DFT results

Within r2SCAN + T-matrix and Boltzmann transport, Mo in an interstitial position (Mo_i) in wurtzite aluminium nitride (neutral, defect concentration 1 × 10²⁰ cm⁻³) (remark: this method missed its lab check) is found to have an average defect scattering rate of 2 THz phonons from the force-constant difference alone of 0.21 ns⁻¹, an average defect scattering rate of 3 THz phonons from the force-constant difference alone of 1.1 ns⁻¹, an average defect scattering rate of 4 THz phonons from the force-constant difference alone of 3.9 ns⁻¹, an average defect scattering rate of 6 THz phonons from the force-constant difference alone of 56 ns⁻¹, an average defect scattering rate of 8 THz phonons from the force-constant difference alone of 150 ns⁻¹ and an average defect scattering rate of 12 THz phonons from the force-constant difference alone of 230 ns⁻¹.
An ordered monolayer of the alkene C12H7F17 (Si-H* + R-CH=CH2 → Si-CH2CH2R*, R = 1H,1H,2H,2H-perfluorodecyl) on (2×1) phase of H on Si(100) with all dimers doubly occupied (one H per dimer atom) (coverage 2.26 molecules nm⁻², 2 per surface cell) was studied in rev-vdW-DF2 (remark: this kind of calculation missed its lab check; such tilts were far too large), where its mean polar angle of the tail axes w.r.t. the surface normal equals 55.5 deg.